Na$_{2}$Te (space group No. 62); SevenNet-l3i5 (machine-learned potential); energy relative to the P63/mmc structure -43.62 meV/atom
CGeSi$_{4}$ (space group No. 44), uniaxial [100] strain of +3%; DFT (PBEsol); density of states within about 0.2 eV of the Fermi level 0.111 states/eV per atom; energy relative to the unstrained cell 6.882 meV/atom; uniaxial stress, positive in tension 4.281 GPa
HfZrW$_{2}$Cr$_{2}$ (space group No. 44), uniaxial [010] strain of -0.8%; SevenNet-0 (machine-learned potential); energy relative to the unstrained cell 0.557 meV/atom; uniaxial stress, positive in tension -1.274 GPa
Ge$_{3}$Si$_{5}$C$_{4}$ (space group No. 156); GFN1-xTB (tight binding); density of states within about 0.4 eV of the Fermi level 0.278 states/eV per atom
CaPbSn$_{2}$O$_{6}$ (space group No. 123), external pressure of 20 GPa; DFT (PBEsol); theoretical band gap 2.93 eV
ScGaAl$_{2}$N$_{4}$ (space group No. 6); PET-MAD-S 1.6 (machine-learned potential); shear modulus (Hill average) 88.79 GPa; Young's modulus (Hill average) 229.1 GPa; Poisson's ratio (Hill average) 0.290; longitudinal speed of sound in a polycrystal 8.648 km/s; transverse speed of sound in a polycrystal 4.702 km/s; elastic Debye temperature 689.7 K
Fe$_{4}$PtPdNi$_{2}$ (space group No. 25); DFT (r2SCAN); net moment 1.79 μB/atom
YScN$_{2}$ (space group No. 2); DFT-LDA (remark: doubtful: it includes the strain energy of another functional's geometry); energy of formation -2.20 eV/atom